| Crystal | Space group | Method | Remark | Result |
|---|---|---|---|---|
| Zn$_{3}$STe$_{2}$ | #22 | PBE | - | V/N 26.2 Å³/atom |
| spinel CdIn2O4 | Fd-3m | PBEsol | doubtful: it includes the strain energy of another functional's geometry | E$_{form}$ -1.50 eV atom⁻¹ |